Calculated properties

According to r2SCAN meta-GGA, Ra2CmF8 (C2/m) has a mean electron effective mass of 6.40 electron masses. At the r2SCAN meta-GGA level, Li3GaH6 (P2_1/c) shows a mean electron effective mass of 0.57 electron masses. According to r2SCAN+rVV10, C8H9I3O2Te (P-1) has a mean electron effective mass of 1.70 electron masses. At the r2SCAN meta-GGA level, Li6B4O9 (P2_1/c) shows a mean electron effective mass of 0.66 electron masses. According to r2SCAN+rVV10, TlSeS (C2) has a mean electron effective mass of 0.33 electron masses. According to r2SCAN meta-GGA, CsRbCO3 (C2/c) has a mean electron effective mass of 0.50 electron masses. According to r2SCAN+rVV10, RbLaTe4 (P4/nbm) has a mean electron effective mass of 0.53 electron masses. According to r2SCAN+U, CaMn2O2(PO4)2 (Fddd) has a mean electron effective mass of 1.40 electron masses. At the r2SCAN+rVV10 level, C7NBrF4 (Pna2_1) shows a mean electron effective mass of 4.90 electron masses. At the r2SCAN meta-GGA level, Zn(OH)F (Pnma) shows a mean electron effective mass of 0.41 electron masses. At the r2SCAN+rVV10 level, Cs3InBr6 (P42/m) shows a mean electron effective mass of 0.65 electron masses. At the r2SCAN+U level, MnBPO4(OH)2 (P3_121) shows a mean electron effective mass of 0.56 electron masses. According to r2SCAN+U, Rb3Li2UBr9 (P-3m1) has a mean electron effective mass of 7.40 electron masses. According to r2SCAN meta-GGA, NaSrAlH6 (F-43m) has a mean electron effective mass of 0.55 electron masses. According to r2SCAN+rVV10, K3GeSe3 (C2/m) has a mean electron effective mass of 0.67 electron masses. According to r2SCAN+rVV10, K3CeBi2Te6 (C2/m) has a mean electron effective mass of 12.00 electron masses. At the r2SCAN meta-GGA level, K3Sr2PaO6 (C2/m) shows a mean electron effective mass of 16.00 electron masses. According to r2SCAN meta-GGA, Th2Te3O11 (P2_1/c) has a mean electron effective mass of 1.90 electron masses. According to r2SCAN meta-GGA, calcium pyroselenite (Pbcn) has a mean electron effective mass of 1.30 electron masses. According to r2SCAN meta-GGA, Gd7YO12 (I2_12_12_1) has a mean electron effective mass of 0.64 electron masses. At the r2SCAN meta-GGA level, Ba3Er2O5Cl2 (I4/mmm) shows a mean electron effective mass of 0.60 electron masses. At the r2SCAN+rVV10 level, Na(NH3)2Br (C2/c) shows a mean electron effective mass of 0.44 electron masses. At the r2SCAN meta-GGA level, Rb3BiPa2O9 (P-3m1) shows a mean electron effective mass of 8.70 electron masses. According to r2SCAN+U, Bi2CoSnO6 (P21/c) has a mean electron effective mass of 4.00 electron masses.